First-principles data

crystal, symmetry, functional, mean Bader basin volume (Mo) [Å³], mean Bader basin volume (Mn) [Å³], mean Bader basin volume (Zn) [Å³], mean Bader basin volume (C) [Å³]
Mo2Mn4Zn3C3, C2/c, r2SCAN, 14.2, 10.3, 15.3, 9.5